Computed values

Ru2Zr3Mg (P4/mmm, tetragonal) | r2SCAN | interband contribution to ε_2 at 0.5 eV 46 | interband contribution to ε_2 at 0.75 eV 35 | interband contribution to ε_2 at 1 eV 38 | interband contribution to ε_2 at 1.25 eV 39 | interband contribution to ε_2 at 1.5 eV 42 | interband contribution to ε_2 at 2 eV 25
InRh5Sr2B2 (P4/mbm, tetragonal) | r2SCAN | unsigned quadrupole coupling constant (QCC) of In 163 MHz | frequency of the uppermost In NQR line 27.2 MHz | V_zz(B) 0.35 ×10²¹ V/m² | EFG asymmetry parameter η at the B site 0.50 | unsigned quadrupole coupling constant (QCC) of B 0.342 MHz | frequency of the uppermost B NQR line 0.178 MHz
NaLi4AuO4 (C2/m) | r2SCAN | formation enthalpy -1.6 eV per atom
cubic double perovskite MgSr2TeO6 | HSE06 | calculated direct gap E_g^dir 4.49 eV | calculated E_g (with SOC) 4.49 eV | calculated SOC-corrected minimum direct gap 4.49 eV
TiSc5C4 (C2/m, monoclinic) | r2SCAN | second-order elastic constant C11 254 GPa | second-order elastic constant C12 66.7 GPa | second-order elastic constant C13 54.9 GPa | second-order elastic constant C22 268 GPa | second-order elastic constant C23 46.1 GPa | second-order elastic constant C33 207 GPa
Zr4Ge3Si (Pm, monoclinic) | r2SCAN | NN Ge–Si separation 2.56 Å | first-neighbor distance r(Ge–Ge) 2.64 Å | NN Zr–Ge separation 2.73 Å | NN Zr–Si separation 2.74 Å
Pd6As (P4/mmm, tetragonal) | r2SCAN | mean ε2 over 800–2500 nm (interband only, no Drude term) 46
ZnRuLa4 (F-43m, cubic) | r2SCAN | average La Bader charge 0.74 e | average Ru Bader charge -1.88 e | average Zn Bader charge -1.06 e
NbHS2 (R3m, rhombohedral) | r²SCAN + spin-orbit coupling | hole-band spin splitting 1 meV | CB spin splitting 42 meV
Sn5Ga2Sr5 (C2/m, monoclinic) | r2SCAN | width of the hyperbolic region 0.63 eV | mean ε2 over 800–2500 nm (interband only, no Drude term) 19
PbHgP14 (Pnma, orthorhombic) | r²SCAN shifted to the HSE06 gap | RI at 589 nm (along a) 3.46 | n (E ∥ b, λ = 589 nm) 3.81 | index of refraction along c at a wavelength of 589 nm 3.68
C14H6Ag2N2O10U (P-1, triclinic) | r²SCAN+rVV10 | ΔE_hull 204 meV per atom | cohesive energy (E_coh) 5.64 eV per atom | theoretical density 3.51 g/cm^3 | ΔH_f (incl. SOC) -0.715 eV per atom
VNb4Ti (P-1, triclinic) | r2SCAN | second-order elastic constant C24 -11.4 GPa | second-order elastic constant C25 -7.9 GPa | second-order elastic constant C26 -3.8 GPa | second-order elastic constant C34 10.7 GPa | second-order elastic constant C35 3.6 GPa | second-order elastic constant C36 -1.7 GPa
Sr2NiCu3As4 (P-4m2) | r2SCAN | interband contribution to ε_2 at 3 eV 10 | interband contribution to ε_2 at 5 eV 9.1
CuAg2GeSe4 (I-4, tetragonal) | r2SCAN | volume 24 Å^3/atom
V2KSbO8 (Pnma, orthorhombic) | r2SCAN | electron effective mass m_e* along the b direction 1.4 m0 | electron effective mass along [100] 11 m0